CdHg2Se2Te (Imm2) by HSE06 -> theoretical direct gap E_g,dir 0.264 eV
CsSnH (Ama2, orthorhombic), applied [010]–[100] shear of +2.25% by LDA -> theoretical direct gap E_g,dir 0.829 eV
PdGeS4 (P2/m, monoclinic), at p = 2 GPa by HSE06 -> theoretical direct gap E_g,dir 1.429 eV
Sr4PBiO (I4mm) by HLE17 -> theoretical direct gap E_g,dir 1.633 eV
Sn4PbSeTe4 (R3m, rhombohedral) by HSE06 -> theoretical direct gap E_g,dir 0.502 eV
CsBr2 (C2/m, monoclinic) by DD-r²SCANH -> theoretical direct gap E_g,dir 4.029 eV
BaCaAuAs (F-43m, cubic) by PBEsol -> theoretical direct gap E_g,dir 0.712 eV
MgRuO4 (Pnc2, orthorhombic) by HSE06 (remark: doubtful: it relaxed to a cell whose proportions differ from the given one's by over 8%) -> theoretical direct gap E_g,dir 1.097 eV, Hill shear modulus 66.11 GPa, Hill-averaged Young's modulus 169.4 GPa, Poisson's ratio (Voigt–Reuss–Hill average) 0.281, longitudinal sound speed in the polycrystalline material 6.644 km s⁻¹, shear sound speed (polycrystalline) 3.664 km s⁻¹